Computed values

With HSE06, we obtain for the (100) orthorhombic VTiNb₂O₈ surface (Imm2) (d_slab = 10.0 Å) (remark: doubtful: a label or description may not fit the structure that was computed) an ionisation energy of 5.36 eV.